Calculated properties

Calculations on orthorhombic CuAlGaO4 (space group #74) with r²SCAN (remark: doubtful: the cell and its end members may not have kept one structure) yield an energy of mixing from CuAl2O4 and CuGa2O4 in the Fd-3m structure of -12.24 meV/atom.